Simulation summary

Ba5As2OSe (space group Cmc2_1) was studied in r2SCAN+rVV10, where its elastic stiffness C11 equals 68.7 GPa, its elastic stiffness C12 equals 25.7 GPa, its elastic stiffness C13 equals 29.7 GPa, its elastic stiffness C22 equals 46.1 GPa, its elastic stiffness C23 equals 16.0 GPa and its elastic stiffness C33 equals 46.6 GPa.

Within r2SCAN+rVV10, BeSn2F6 (space group C2/c) is found to have a mean Bader atomic volume of beryllium of 1.3 Å3, a mean Bader atomic volume of tin of 22.2 Å3 and a mean Bader atomic volume of fluorine of 14.7 Å3.

Within r2SCAN+rVV10, C5H11NO5S (space group P-1) is found to have a C 2p orbital occupancy per atom of 2.7, a C 2p-band center vs. VBM (occupied states) of -5.18 eV, a H 1s orbital occupancy per atom of 0.6, a H 1s-band center vs. VBM (occupied states) of -5.18 eV, an O 2p orbital occupancy per atom of 4.6 and an O 2p-band center vs. VBM (occupied states) of -3.79 eV.

LiO8 (space group R-3m) was studied in r2SCAN+rVV10, where its O 2p orbital occupancy per atom equals 3.9 and its E_F-referenced center of mass of the occupied O 2p partial DOS equals -6.19 eV.

Within DFT-HSE06, SrB2TeO6 (space group R-3) is found to have a calculated lowest direct bandgap of 4.03 eV, a calculated band gap in the presence of spin-orbit coupling of 3.91 eV and a calculated direct gap E_g,dir with spin-orbit coupling included of 3.91 eV.

Ti3VSe8 (space group R-3m) was studied in r2SCAN+rVV10, where its orbital-resolved DOS at E_F for Ti 3d (eV⁻¹ per Ti atom) equals 0.32, its orbital-resolved DOS at E_F for V 3d (eV⁻¹ per V atom) equals 1.41 and its orbital-resolved DOS at E_F for Se 4p (eV⁻¹ per Se atom) equals 0.18.

PtNi2FeN (space group P4/mmm) was studied in DFT-r2SCAN, where its maximum ρλ over the transport axes equals 14.3 ×10⁻¹⁶ Ω m² and its transport spin polarization P_t equals 2 %.

Within DFT-r2SCAN, Rb2Se2O7 (space group C2/c) is found to have an elastic stiffness C11 of 41.1 GPa, an elastic stiffness C12 of 11.7 GPa, an elastic stiffness C13 of 14.1 GPa, an elastic stiffness C22 of 45.0 GPa, an elastic stiffness C23 of 11.2 GPa and an elastic stiffness C33 of 44.3 GPa.

Within r2SCAN+rVV10, ordered RbYSe0.5S1.5 (space group P3m1) is found to have a ΔE(VB1–VB2) of 0.00 eV.

Cs3TmSc2Te6 (space group C2/m) was studied in r2SCAN+rVV10, where its ΔE(VB1–VB2) equals 0.00 eV.

Within r2SCAN+rVV10 shifted to the HSE06 gap, ULiRb2S4 (space group P2/m) is found to have a long-wavelength index of refraction of 2.18, an electronic dielectric constant of 4.73, a real part of the complex refractive index at 589 nm of 2.30, an optical anisotropy Δn in the long-wavelength limit of 0.241, a Δn(589 nm) of 0.311 and a direct absorption onset at α = 1 μm⁻¹ of 2.70 eV.

RhCrCs2S4 (space group C2/c) was studied in r2SCAN+rVV10 shifted to the HSE06 gap, where its calculated onset energy in excess of the band gap E_g equals 0.02 eV, its direct absorption onset at α = 10 μm⁻¹ equals 1.21 eV and its ideal solar cell efficiency for a 0.5 μm thick absorber with direct absorption only equals 30.6 %.